First-principles data

Formula & System & Functional & Remark & Result \\
\hline
Si(001)-(2×1) with no spectator adsorbates around the reaction site & reaction H* + H* → H2(g) (recombinative desorption) at neighbouring atoms of two dimers in one row (Ge-H and Ge-H), 2.36 nm² simulation cell & transition-state theory on r2SCAN+rVV10 & this method missed its lab check on barriers; a state with two lone dangling bonds may have a lower, spin-polarized form & log10 of the rate constant in s⁻¹ at 400 °C 1.4; log10 of the rate constant in s⁻¹ at 600 °C 4.2; log10 of the rate constant in s⁻¹ at 800 °C 5.9; log10 of the rate constant in s⁻¹ at 1000 °C 7.1 \\
otherwise H-passivated Si(001)-2×1 surface with rebonded SB steps & reaction PH3(g) → PH2* + H* (dissociative adsorption) at the two atoms of the upper terrace's last dimer (bare Si and bare Si), 4.73 nm² simulation cell & transition-state theory on HSE06-D3(BJ)//r2SCAN+rVV10 with a ωB97M-V cluster correction & r2SCAN+rVV10 missed its lab check on barriers & log10 of the rate constant in s⁻¹ from the adsorbed state at 800 °C 9.3; log10 of the rate constant in s⁻¹ from the adsorbed state at 1000 °C 9.8 \\